Calculated properties

formula	system	theory	remark	O 1s core-level binding energy (CLBE, from the surface's pre-adsorption vacuum level, aligned to one measured peak) [eV]	binding energy offset of the oxygen 1s photoemission peak from the substrate's own peak [eV]
α-cristobalite SiO₂(101) slab with single (Q3) silanols at a coverage of 4.9 nm⁻²	O atom (in a molecule with no bond to the surface; bonded to C and Si; accepting an H bond from O) of intact adsorbed SiMe3(OEt), θ = 0.61 nm⁻²	HSE06 ΔSCF on r2SCAN+rVV10 geometries	its lab check passed, but had no case like this	537.71	-0.24
hydroxylated m-HfO₂(-111) slab with 2.3 singly coordinated and 2.3 bridge-bonded OH groups per nm² of surface	surface O atom (bonded to H and Hf, and to Zn of the adsorbate; accepting an H bond from O; level with the adsorbate-free surface's top heavy atom) beside intact adsorbed ZnEt2, θ = 0.76 nm⁻²	PBEsol ΔSCF on r2SCAN+rVV10 geometries	its lab check passed, but had no case like this	536.62	1.27
surface-hydroxylated (0001) α-Al₂O₃ (areal density of bridging OH = 15.3 nm⁻²)	surface O atom (bonded to H and 2 Al, and to Ga of the adsorbate; donating 2 H bonds to O; level with the adsorbate-free surface's top heavy atom) beside intact adsorbed GaMe, θ = 0.73 nm⁻²	PBEsol ΔSCF on r2SCAN+rVV10 geometries	its lab check passed, but had no case like this	535.75	1.41